MnLiF4 (No. 14) was studied in r²SCAN+U, where its mean atoms-in-molecules (AIM) basin volume for Li equals 3.0 Å3, its mean atoms-in-molecules (AIM) basin volume for Mn equals 7.7 Å3 and its mean atoms-in-molecules (AIM) basin volume for F equals 13.7 Å3.